Crystal & Space group & Functional & Remark & Excess enthalpy over a mechanical mixture of Cm In$_3$GaAs$_3$Sb and Cm In$_3$GaN$_3$Sb [meV/atom] \\
\hline
AsGaIn$_3$N$_2$Sb & Cm, No. 8 & PBEsol & doubtful: the cell and its end members may not have kept one structure & -9.939 \\